a-Si2N2O with NH2, OH and NH surface densities of 1.7, 3.4 and 3.4 nm⁻², reaction N-H* + PH2(tBu) → N-PH2* + isobutane (PH2(tBu) = (tert-butyl)phosphine), 1.18 nm² supercell by HSE06-D3(BJ)//r2SCAN+rVV10 (remark: not checked against measurements; its edge-sharing tetrahedra may be unusually reactive; one patch of a glass that a learned potential made; the slab has a lower form) → reaction energy to the adsorbed products, relative to the separated reactants -0.49 eV, reaction energy from the separated reactants to the separated products -0.21 eV, ΔE_rxn (separated reactants → separated products, surface annealed) -0.35 eV, desorption energy of the gaseous by-product 0.28 eV